Calculated properties

tetragonal MgHg2Cd2Te5 (space group I-4m2, No. 119) by AMSET (on r2SCAN's bands) => mobility of electrons in the cell 801.8 cm²/(V s), mobility of holes in the cell 30.6 cm²/(V s)
hexagonal CaNi5 (space group P6/mmm, No. 191) by DFT (r2SCAN) => net moment 0.4 μB/atom
orthorhombic Sr3As4 (space group Fdd2, No. 43) by r2SCAN+rVV10 => energy of formation -1.2 eV/atom
monoclinic Sr2(CN2)Cl2 (space group C2/m, No. 12) by r2SCAN+rVV10 => shear modulus 19 GPa, Young's modulus 51 GPa
monoclinic Ba2Se3 (space group C2/m, No. 12) by hybrid DFT (HSE06) => computed least direct gap 2.20 eV
HfGa3 (space group I4/mmm) by DFT (r2SCAN) => density 9.64 g/cm³, energy above competing phases -35 meV/atom, cohesive energy 4.13 eV/atom, states at Fermi level 0.23 per eV per atom
Cu2NiTeO6 (space group I212121) by r2SCAN+U => bulk modulus 167 GPa
four-layer hexagonal BaRuO3 by DFT (r2SCAN) => shear modulus 61 GPa, Young's modulus 155 GPa
half-Heusler TiPtGe (space group F-43m), start: r²SCAN by G0W0@r2SCAN => least direct gap by G0W0 from r2SCAN 2.06 eV, excess of the least direct gap over the band gap by G0W0 from r2SCAN 0.86 eV
(100) cubic LiPtZn3 surface (space group P213, No. 198) by DFT (r2SCAN) => surface energy 1.0 J/m2
(112) tetragonal SrTeO4 surface (space group I41/a, No. 88) by DFT (r2SCAN) => surface energy 0.7 J/m2
orthorhombic Si2Se (space group Cmcm, No. 63) by DD-r2SCANH with spin-orbit coupling => excess of the least direct gap over the band gap by DD-r2SCANH 0.00 eV
FeNi4Zn3 (space group P4/mmm) by PBEsol+DMFT at 600 K with a fixed double counting => magnetic ions' share of the states at the poorer edge of the gap by DMFT, taken as 0 if there is no gap or a wide band sets it 0.00 %
hexagonal KLiBeF4 (space group P63, No. 173) by DFT (r2SCAN) => shear modulus 18 GPa, Young's modulus 48 GPa
orthorhombic Sc3Ni4Ge4 (space group Immm, No. 71) by DFT (r2SCAN) => net moment 0.0 μB/atom
Ti2PbC MAX phase by the RPA on formation and cohesion (on r2SCAN's orbitals) (remark: from hcp Ti) => formation energy by the RPA -0.633 eV per atom